Computed values

When the reaction BH3* → BH2* + H* on Rh(111) precovered with 1.3 hfac per nm² (1.57 nm² cell, hfac: hexafluoroacetylacetonate) is calculated with RPBE//rev-vdW-DF2 (remark: the clean surface's cell may differ in width), the ΔE_TS relative to the clean surface (gas-phase reference for both) is 0.07 eV.
We ran r2SCAN+rVV10//rev-vdW-DF2 on the reaction Ru(CH3C(O)CHC(CH2)O)(acac)2* → Ru(acac)2* + CH3C(O)CHC(CH2)O* on Al/Ru-terminated RuAl(110) (acac: acetylacetonate) (remark: the same calculation in rev-vdW-DF2 missed its lab check; a much lower path may exist; the saddle is mainly another motion than the bond's breaking; the slab's lower magnetic state isn't used) and found that its activation energy (E_a) relative to the adsorbed reactant state is 1.16 eV.